Calculated properties

Compound	System	Functional	Remark	εF − εc for rigid undoped-host bands at matched electron concentration [eV]	D(EF) for rigid bands of the pure host at matched electron density [per eV per cm³]
Se-doped cubic BN (F-43m) with 1.56% of the N sites substituted (1.3×10²¹ cm⁻³)	periodic dopants in charge state q = 0, undoped lattice parameters from r2SCAN, w/o SOC	DFT (r2SCAN)	not checked against measurements	0.480	4.4e+21